Relaxed structures from a DFT study of the reaction Mg (adatom) + Al (top layer) → Mg (top layer) + Al (adatom) (incorporation of an adatom) on clean AlAs(110)

They can include metastable forms and reference structures, such as a clean host or a free molecule. Learned potentials proposed many of the starting structures, and made any amorphous part.

A slab (Al30As30H12Mg), relaxed in r2SCAN+rVV10 with the first 24 atoms held:
73
Lattice="12.0183 0 0 0 11.331 0 0 0 22.5" pbc="T T F"
H 0 0.912 6
H 4.006 0.912 6
H 8.012 0.912 6
H 2.003 3.366 6.041
H 6.009 3.366 6.041
H 10.015 3.366 6.041
H 0 6.578 6
H 4.006 6.578 6
H 8.012 6.578 6
H 2.003 9.031 6.041
H 6.009 9.031 6.041
H 10.015 9.031 6.041
Al 0 0 7.29
Al 4.006 0 7.29
Al 8.012 0 7.29
As 2.003 4.249 7.29
As 6.009 4.249 7.29
As 10.015 4.249 7.29
Al 0 5.665 7.29
Al 4.006 5.665 7.29
Al 8.012 5.665 7.29
As 2.003 9.915 7.29
As 6.009 9.915 7.29
As 10.015 9.915 7.29
Al 10.019 2.752 9.248
As 0.008 1.348 9.318
As 3.997 1.348 9.323
As 8.014 1.345 9.312
Al 2.005 2.778 9.287
Al 6.004 2.759 9.269
As 0.012 7.006 9.325
As 3.999 6.998 9.325
As 8.006 7.03 9.298
Al 2.011 8.429 9.271
Al 5.987 8.426 9.266
Al 10.028 8.415 9.261
As 10.017 4.198 11.246
Al 8.023 11.178 11.232
As 2.015 4.161 11.342
As 6 4.194 11.284
Al 0.023 5.595 11.315
Al 8.004 5.616 11.266
As 1.997 9.794 11.322
As 5.988 9.828 11.29
As 10.038 9.784 11.3
Al 0.003 11.228 11.275
Al 3.987 11.254 11.302
Al 3.996 5.637 11.354
As 8.017 1.283 13.201
Al 9.994 2.727 13.206
As 7.991 7.125 13.231
As 12.008 1.33 13.27
As 4.002 1.371 13.31
Al 6.046 2.738 13.271
Al 1.974 2.773 13.425
As 4.042 7.01 13.371
As 12.009 6.962 13.376
Al 2.035 8.404 13.412
Al 5.962 8.527 13.409
Al 10.036 8.481 13.432
Al 7.999 5.29 14.726
Al 0.102 5.064 14.903
Al 12.017 10.837 14.868
Al 4.025 10.851 14.878
Mg 3.904 5.164 15.129
Al 8.05 11.112 15.225
As 9.924 4.028 15.364
As 6.206 3.914 15.479
As 2.011 9.688 15.514
As 6.034 9.738 15.543
As 10.028 9.696 15.55
As 1.875 3.746 15.672
Al 8.077 2.274 15.962

A slab (Al30As30H12Mg), relaxed in r2SCAN+rVV10 with the first 24 atoms held:
73
Lattice="12.0183 0 0 0 11.331 0 0 0 22.5" pbc="T T F"
H 0 0.912 6
H 4.006 0.912 6
H 8.012 0.912 6
H 2.003 3.366 6.041
H 6.009 3.366 6.041
H 10.015 3.366 6.041
H 0 6.578 6
H 4.006 6.578 6
H 8.012 6.578 6
H 2.003 9.031 6.041
H 6.009 9.031 6.041
H 10.015 9.031 6.041
Al 0 0 7.29
Al 4.006 0 7.29
Al 8.012 0 7.29
As 2.003 4.249 7.29
As 6.009 4.249 7.29
As 10.015 4.249 7.29
Al 0 5.665 7.29
Al 4.006 5.665 7.29
Al 8.012 5.665 7.29
As 2.003 9.915 7.29
As 6.009 9.915 7.29
As 10.015 9.915 7.29
As 4.006 1.349 9.31
As 8.022 1.35 9.317
As 12.009 1.35 9.317
Al 2.001 2.763 9.27
Al 6.011 2.763 9.269
Al 10.015 2.771 9.27
As 4.006 7.018 9.302
As 8.014 7.005 9.326
As 12.016 7.005 9.326
Al 1.999 8.423 9.265
Al 6.013 8.422 9.265
Al 10.015 8.419 9.267
Al 4.006 11.196 11.238
As 2.014 4.192 11.287
As 5.998 4.192 11.286
As 10.015 4.166 11.312
Al 0.001 5.597 11.318
Al 8.011 5.597 11.317
Al 4.006 5.653 11.314
As 1.973 9.823 11.289
As 6.039 9.823 11.289
As 10.015 9.761 11.331
Al 8.038 11.232 11.274
Al 11.992 11.232 11.274
As 4.006 1.318 13.21
As 4.006 7.139 13.242
As 0.001 1.335 13.269
As 8.01 1.336 13.27
Al 10.015 2.741 13.347
Al 2.007 2.754 13.291
Al 6.004 2.756 13.29
As 0.048 6.979 13.374
As 7.965 6.979 13.374
Al 10.015 8.381 13.439
Al 2.026 8.519 13.408
Al 5.986 8.518 13.408
Al 8.044 5.076 14.887
Al 11.99 5.076 14.887
Al 0.004 10.844 14.866
Al 8.007 10.844 14.866
Mg 4.002 5.405 15.021
Al 4.006 11.11 15.181
As 1.995 3.869 15.514
As 6.015 3.876 15.509
As 2.008 9.733 15.544
As 6.003 9.732 15.545
As 10.015 9.679 15.524
As 10.016 3.882 15.554
Al 4.012 2.296 15.956

A slab (Al30As30H12Mg), relaxed in r2SCAN+rVV10 with the first 24 atoms held:
73
Lattice="12.0183 0 0 0 11.331 0 0 0 22.5" pbc="T T F"
H 0 0.912 6
H 4.006 0.912 6
H 8.012 0.912 6
H 2.003 3.366 6.041
H 6.009 3.366 6.041
H 10.015 3.366 6.041
H 0 6.578 6
H 4.006 6.578 6
H 8.012 6.578 6
H 2.003 9.031 6.041
H 6.009 9.031 6.041
H 10.015 9.031 6.041
Al 0 0 7.29
Al 4.006 0 7.29
Al 8.012 0 7.29
As 2.003 4.249 7.29
As 6.009 4.249 7.29
As 10.015 4.249 7.29
Al 0 5.665 7.29
Al 4.006 5.665 7.29
Al 8.012 5.665 7.29
As 2.003 9.915 7.29
As 6.009 9.915 7.29
As 10.015 9.915 7.29
Al 5.997 8.411 9.248
Al 10.02 8.4 9.243
As 0.007 1.353 9.316
As 3.998 1.352 9.321
As 8.014 1.376 9.289
Al 2.005 2.781 9.29
Al 5.994 2.775 9.285
Al 10.028 2.769 9.268
As 0.013 7.001 9.328
As 3.998 6.994 9.329
As 8.007 6.999 9.321
Al 2.01 8.426 9.267
As 10.015 9.827 11.247
As 6.014 9.869 11.236
Al 8.025 11.271 11.235
As 5.976 4.148 11.334
As 10.04 4.151 11.306
Al 8.003 5.518 11.26
Al 0.024 5.576 11.313
Al 3.993 5.611 11.348
As 1.998 9.834 11.298
Al 3.996 11.275 11.307
Al 12.015 11.251 11.281
As 2.013 4.125 11.362
As 8.014 1.452 13.176
As 7.995 6.968 13.245
Al 5.999 8.415 13.207
Al 10.005 8.379 13.234
As 11.985 1.308 13.314
As 0.011 6.993 13.337
As 4.019 7.032 13.336
Al 2.028 8.409 13.332
As 4.035 1.345 13.351
Al 10.026 2.84 13.427
Al 1.982 2.767 13.495
Al 6.02 2.871 13.494
Al 8.019 11.004 14.717
Al 0.015 5.104 14.909
Al 0.061 10.797 14.86
Al 3.937 10.804 14.863
Mg 3.993 5.183 15.126
Al 7.978 5.315 15.174
As 6.113 9.703 15.389
As 9.913 9.681 15.397
As 10.004 4.04 15.547
As 1.881 3.865 15.631
As 1.999 9.562 15.559
As 6.115 3.907 15.657
Al 7.987 7.877 15.991

A slab (Al30As30H12Mg), relaxed in r2SCAN+rVV10 with the first 24 atoms held:
73
Lattice="12.0183 0 0 0 11.331 0 0 0 22.5" pbc="T T F"
H 0 0.912 6
H 4.006 0.912 6
H 8.012 0.912 6
H 2.003 3.366 6.041
H 6.009 3.366 6.041
H 10.015 3.366 6.041
H 0 6.578 6
H 4.006 6.578 6
H 8.012 6.578 6
H 2.003 9.031 6.041
H 6.009 9.031 6.041
H 10.015 9.031 6.041
Al 0 0 7.29
Al 4.006 0 7.29
Al 8.012 0 7.29
As 2.003 4.249 7.29
As 6.009 4.249 7.29
As 10.015 4.249 7.29
Al 0 5.665 7.29
Al 4.006 5.665 7.29
Al 8.012 5.665 7.29
As 2.003 9.915 7.29
As 6.009 9.915 7.29
As 10.015 9.915 7.29
As 4.006 1.371 9.296
As 8.018 1.353 9.314
As 12.013 1.353 9.314
Al 1.995 2.776 9.283
Al 6.017 2.776 9.283
Al 10.015 2.772 9.272
As -0.001 7.005 9.323
As 4.006 6.991 9.334
As 8.013 7.005 9.323
Al 2.008 8.412 9.252
Al 6.004 8.412 9.252
Al 10.015 8.413 9.258
As 10.015 4.143 11.321
As 1.989 4.161 11.326
As 6.023 4.161 11.326
Al 4.006 5.573 11.332
Al 8.018 5.589 11.31
Al 12.013 5.588 11.309
As 2.001 9.85 11.251
As 10.015 9.786 11.302
As 6.011 9.85 11.251
Al 8.034 11.238 11.271
Al 11.996 11.238 11.271
Al 4.006 11.28 11.256
As 4.006 1.482 13.194
As 0.008 1.318 13.28
As 8.004 1.318 13.28
As 0.022 7.002 13.338
As 4.006 7.008 13.331
As 7.99 7.002 13.339
Al 2.033 8.424 13.255
Al 5.979 8.424 13.255
Al 1.96 2.84 13.45
Al 6.051 2.84 13.45
Al 10.015 2.755 13.406
Al 10.015 8.392 13.371
Al 4.005 11.018 14.721
Al 0.022 5.102 14.886
Al 7.99 5.101 14.886
Al 8.077 10.835 14.854
Al 11.953 10.835 14.853
Mg 4.005 5.197 15.264
As 2.078 9.743 15.401
As 5.934 9.744 15.4
As 10.015 3.995 15.508
As 1.871 3.856 15.628
As 6.14 3.855 15.628
As 10.015 9.593 15.557
Al 4.009 7.951 16.191
